[HSE06 on r²SCAN geometries] amorphous In-Ga-Zn-O (In:Ga:Zn = 4:1:1), O atom (bonded to 1 In, 1 Ga and 1 Zn; 3.85 Å from the defect) at an O vacancy (charge 0; the missing O was bonded to 2 In, 1 Ga and 1 Zn; nearest metals Zn at 1.7 Å, Ga at 2.0 Å, In at 2.4 Å, In at 2.6 Å and Ga at 3.2 Å) (remark: such values missed their lab check; a learned potential made the glass): C_Q(¹⁷O) = 5.26 MHz
[r²SCAN with semicore states] gallium zinc oxide (amorphous, 1 Ga per 2 Zn), O atom (bonded to 2 Ga and 2 Zn at 1.92 to 2.04 Å), defect-free, quenched sample 6 (remark: such values missed their lab check; a learned potential made the glass): C_Q(¹⁷O) = 1.64 MHz
[DFT-r2SCAN] amorphous In-Ga-Zn-O (In:Ga:Zn = 2:1:2), O atom (neighbours Zn at 1.98 Å (which has 4 O), Zn at 2.02 Å (5 O), In at 2.11 Å (6 O), In at 2.22 Å (6 O); 3.86 Å from the defect) at interstitial H (charge -1; as H on metal; nearest metals In at 1.8 Å, Zn at 1.9 Å, Ga at 2.7 Å, Zn at 2.8 Å and In at 3.6 Å) (remark: such values missed their lab check; a learned potential made the glass; usually not the lowest form at this charge; includes a lasting rearrangement of the glass): C_Q(¹⁷O) = 4.91 MHz, EFG asymmetry parameter η = 0.45
[r²SCAN with semicore states] amorphous In-Ga-Zn-O (In:Ga:Zn = 3:2:1), O atom (bonded to 2 In, 1 Ga and 1 Zn at 1.88 to 2.62 Å), defect-free, quenched sample 4 (remark: such values missed their lab check; a learned potential made the glass): C_Q(¹⁷O) = 3.20 MHz